First-principles data

According to GLLB-SC, ordered In0.5Al0.5N (space group P3m1) (under 6 GPa) has a theoretical min. direct gap of 2.158 eV. In the lab, In0.5Al0.5N (alloy, wurtzite, P63mc) shows an optical gap of 2.56 eV (film, sputtered on sapphire, degenerate n-type 10^20-10^21 cm-3, Burstein-Moss shifted).

According to HSE06+D3, 3R-MoSe2 (-3% strain along [11-20], no Poisson relaxation) has a theoretical min. direct gap of 2.203 eV, a ΔE vs. the undeformed cell of 12.42 meV/atom and an axial stress under uniaxial loading (tensile positive) of -6.670 GPa. Experiment gives unstrained MoSe2 (P63/mmc) a smallest direct gap of 1.55 eV (single crystal, 300 K, A exciton transition energy, exciton binding not added, piezoreflectance).

At the optB86b-vdW level, Cl2OSe (space group P2_1/m) shows a theoretical min. direct gap of 2.936 eV.

According to mBEEF, Cs2SrCdCl6 (space group Fm-3m) (-0.8% biaxial strain in the (110) plane) has a theoretical min. direct gap of 5.015 eV.

At the PBE0 level, CdHgSSe (space group Pmm2) shows a theoretical min. direct gap of 1.462 eV.

At the AM05 level, BaCu2HfS4 (space group I222) (+2.4% uniaxial strain along [100], other dimensions held) shows a theoretical min. direct gap of 1.479 eV.

According to TASK, Rb2TaSBr5 (space group I4mm) (on the lattice of Cs2TaSBr5) has a theoretical min. direct gap of 2.753 eV.

According to M05, InAl2P3 (indium aluminum phosphide) (space group Imm2) has a theoretical min. direct gap of 3.455 eV.

At the HSE06 level, zinc-blende InP (space group F-43m) (+3.6% shear strain between [110] and [001]) shows a theoretical min. direct gap of 1.254 eV. As measured, unstrained InP (cubic (-43m), F-43m) has a band gap of 1.35 eV.

According to HISS, Tl2SnZn2Te4 (space group C2/m) has a theoretical min. direct gap of 1.425 eV and a hole effective mass (harmonic mean over directions) of 0.322 m0.

According to evGW0@PBEsol, BrOY (space group P4/nmm) (lattice parameters set to LaOBr values) has a theoretical min. direct gap of 5.737 eV.

At the MS-PBEl level, wurtzite SZn (space group P6_3mc) shows a theoretical min. direct gap of 2.602 eV. In the lab, it shows a band gap of 3.91 eV (2H, 2 K, gap at Gamma).